First-principles data

Zr2FeP [P21/m]
functional: r²SCAN
mean atoms-in-molecules (AIM) basin volume for Zr: 14.9 Å^3
mean atoms-in-molecules (AIM) basin volume for Fe: 18.1 Å^3
mean atoms-in-molecules (AIM) basin volume for P: 20.6 Å^3

trigonal PbZn2F6 [P-31m]
functional: r2SCAN shifted to the HSE06 gap
ordinary refractive index at 589 nm: 1.63
RI at 589 nm (along c): 1.64

tetragonal Hf2ZrRh3 [P4/mmm]
functional: r²SCAN
average net Bader charge per Hf atom: 1.63 e
average net Bader charge per Zr atom: 1.45 e
average net Bader charge per Rh atom: -1.57 e

cubic MgTiAuZn [F-43m]
functional: r²SCAN
real permittivity ε′ at 633 nm: -1.8
optical dielectric constant (imaginary part, 633 nm): 16

rhombohedral K3Na3ZnF8 [R-3m]
functional: r²SCAN
magnitude of the Na quadrupole coupling constant: 2.32 MHz
position of the highest-frequency peak in the sodium NQR spectrum: 1.17 MHz
Vzz(Zn): 1.22 ×10²¹ V/m²
η of the EFG at Zn: 0.00
magnitude of the Zn quadrupole coupling constant: 3.59 MHz
position of the highest-frequency peak in the zinc NQR spectrum: 1.08 MHz

tetragonal Li2PbGeS4 [I-42m]
functional: r²SCAN
stiffness matrix element C11: 73.5 GPa
stiffness matrix element C12: 22.4 GPa
stiffness matrix element C13: 32.7 GPa
stiffness matrix element C33: 51.6 GPa
stiffness matrix element C44: 20.3 GPa
stiffness matrix element C66: 25.7 GPa

monoclinic C3H6NNaO4 [P21/c]
functional: r2SCAN+SOC
valence-band spin splitting: 0.00 meV
linear spin-splitting coefficient for holes: 0.00 eV Å
CB spin splitting: 0.00 meV
spin-splitting parameter α of the conduction band: 0.00 eV Å

RaMn(AsO4)2 [C2/m]
functional: r2SCAN+U
electron DOS effective mass: 16 m0
Nc at 300 K: 1.6e+21 cm⁻³
energy separation to the next conduction band of the same spin: 0.02 eV
hole effective mass: 6.4 m0
density of states effective mass of holes: 10 m0
effective density of states in the valence band at 300 K: 8.2e+20 cm⁻³